The (10-11) surface of NdFe3(BO3)4 in R32 (ending in O over O and B, from the bulk band edges) was studied in HSE06 (remark: 4f levels left out), where its conduction band minimum below the vacuum level equals 4.01 eV.

Within r2SCAN, a cubic AsCa3N(100) slab (terminated by a half layer of Ca2N, with CaAs beneath, from the bulk band edges) is found to have a conduction band minimum below the vacuum level of 1.15 eV.

The (10-12) surface of BaMgNiF6 in P-31c (ending in 4 F over MgNi, from the bulk band edges) was studied in r2SCAN+U, where its conduction band minimum below the vacuum level equals 2.08 eV.

The (20-1) surface of TeSe5 in C2 (ending in half a plane of Se over Se and Se, from the bulk band edges) was studied in HSE06, where its conduction band minimum below the vacuum level equals 4.02 eV.

a Bi2Mg6NP(100) slab in #225 (terminated by a half layer of Bi, with Mg beneath, from the bulk band edges) was studied in r2SCAN, where its conduction band minimum below the vacuum level equals 3.43 eV.

The (130) surface of LuAlO3 (LuAP) in #74 (terminated by a half layer of LuO, with O beneath, from the bulk band edges) was studied in r2SCAN, where its conduction band minimum below the vacuum level equals 1.18 eV.

Within HSE06, a foordite tin niobate(100) slab (terminated by a half layer of Sn, with O beneath, from the bulk band edges) is found to have a conduction band minimum below the vacuum level of 3.00 eV.

Within HSE06, an orthorhombic copper zinc silicon sulfide(110) slab (ZnS-terminated, with CuS beneath, from the bulk band edges) is found to have a conduction band minimum below the vacuum level of 2.96 eV.

a Ba2Se4Ti(010) slab in #11 (Se-terminated, with Ba2TiSe2 beneath, from the bulk band edges) was studied in r2SCAN+rVV10, where its conduction band minimum below the vacuum level equals 3.70 eV.

Within HSE06, an orthorhombic praseodymium gallate(100) slab (terminated by 2 O, with Pr beneath, from the bulk band edges) (remark: 4f levels left out) is found to have a conduction band minimum below the vacuum level of 2.07 eV.

Within r2SCAN, a Cu4NiS7Si2(1-21) slab in #1 (terminated by 5 S (out of 7 S), with Cu4NiSi2 beneath, from the bulk band edges) is found to have a conduction band minimum below the vacuum level of 5.12 eV.

a Cl12NiSc7(31-42) slab in #148 (Sc-terminated, with NiSc5Cl12 beneath, from the bulk band edges) was studied in HSE06, where its conduction band minimum below the vacuum level equals 2.89 eV.

The (10-17) surface of smithsonite (ZnCO3) in R-3c (ending in half a plane of ZnO2 over CO and ZnO2, from the bulk band edges) was studied in HSE06, where its conduction band minimum below the vacuum level equals 2.44 eV.

a CuO4Sr(011) slab in #2 (O-terminated, with SrO beneath, from the bulk band edges) was studied in r2SCAN, where its conduction band minimum below the vacuum level equals 4.47 eV.

The (110) surface of NiAlCr4S8 in F-43m (ending in S (out of CrS2) over CrS (out of CrS2), NiAlCr2S4 and CrS2, from the bulk band edges) was studied in r2SCAN, where its conduction band minimum below the vacuum level equals 4.95 eV.

Within r2SCAN, a melilite-type Ge2MgO7Sr2(001) slab (terminated by 2 Sr, with 2 O beneath, from the bulk band edges) is found to have a conduction band minimum below the vacuum level of -0.57 eV.